Calculated properties

| Compound | System | Functional | Remark | Forward barrier height [eV] | Backward barrier [eV] | Energy of the final state relative to the initial state [eV] |
|---|---|---|---|---|---|---|
| a C dangling bond (backed by three Si) near the interface of SiO2 on the polar faces of 4H-SiC | 0.8 Å into the 4H-SiC from interface 2, the C face, (000-1), of 4H-SiC against SiO2, total charge 0, reaction: C-H + HF → C-F + H2 | r2SCAN+rVV10 | one path at one site in one model; not checked against measurements | 5.20 | 3.01 | 2.19 |
| near-interface dangling-bond defect on a Si atom bonded to three O atoms, in SiO2 on (001) silicon (model 3) | 3.6 Å into the amorphous SiO2 from interface 2, total charge 0, reaction: Si• + H2 → Si-H + H | LC-ωPBE | one path at one site in one model; the same calculation in HSE06 missed its lab check | 0.52 | 0.27 | 0.25 |